compound	space group	theory	remark	total magnetic moment per atom [Bohr magnetons per atom]	observed
orthorhombic LiBeBN$_2$	Cmme	r2SCAN	-	0.0	-
monoclinic BiVI$_5$Br	Cc	r2SCAN+rVV10	-	0.2	-
CeSi2	I41/amd	BEEF-vdW	the magnetic order is undecided	0.2	-
cubic ZrTc$_2$Sn	Fm$\bar{3}$m	r2SCAN	-	0.4	-
rhombohedral FLiBe	R$\bar{3}$	r2SCAN	-	0.0	-
MgVF6	P-1	r2SCAN+U	the magnetic order is undecided	0.1	-
MnP-type palladium monosilicide	Pnma	r2SCAN	-	0.0	-
KFeCrO4	Cc	r2SCAN+U	-	0.4	-
tetragonal BaCrP	P4/nmm	r2SCAN+rVV10	-	0.0	-
tetragonal Co$_2$U$_5$Ge$_2$N$_8$	I4/mmm	PBE	-	0.2	-
triclinic NiV$_3$S$_6$	P$\bar{1}$	r2SCAN	-	0.3	-
tetragonal YFe$_2$Be$_2$	I4/mmm	r2SCAN	-	0.8	-
monoclinic MnSbO$_3$	C2/c	PBE	-	0.8	-
trigonal EuIn$_2$	P$\bar{3}$m1	PBE	-	2.4	-
double perovskite Ba$_2$LuBiO$_6$	-	PBE	-	0.0	-
trigonal MgCd$_2$S$_3$	P$\bar{3}$m1	r2SCAN+rVV10	-	0.0	-
Cs2NaScAs2	Ibam	PBE	-	0.0	-
La3BiSe3	R3c	r2SCAN+rVV10	-	0.0	-
Gd4O3N2	Cm	PBE	-	0.0	-
AlSb3O8	C2	r2SCANh	-	0.0	-
monoclinic RaFeO$_3$	C2/c	r2SCAN+U	-	0.0	-
monoclinic europium orthosilicate	C2/m	r2SCAN+rVV10	-	2.0	Eu2SiO4 (orthorhombic, Pnma): saturation moment per atom = 1.86 μB (single crystal, 0 K)
tetragonal KBa$_4$Bi$_3$O	I4/mcm	PBE	-	0.0	-
monoclinic MgV$_2$F$_6$	P2$_1$	r2SCAN+U	-	0.0	-